DFT results

the study of doping limits (r2SCAN, against HSE06's band edges) predicts that CuGa2O2(AsO4) (C2/c) has a n-type doping limit below the conduction-band bottom of 0.76 eV.
Experiment gives TiAl3 (tI8, I4/mmm) a shear modulus of 93 GPa (polycrystal, average of single-crystal constants). Experiment gives TiAl3 (I4/mmm) a Young's modulus of 215 GPa. r²SCAN gives L12 TiAl3 (Pm-3m) a shear modulus of 79 GPa and a Young's modulus of 193 GPa.
r²SCAN predicts that SrLaSc3RuSn2 (P4/mmm) has an energy of formation of -0.72 eV per atom.
r²SCAN gives the (011) surface plane of monoclinic Na3AuGa4Si8O24 (P2, no. 3) a surface energy of 0.80 J/m².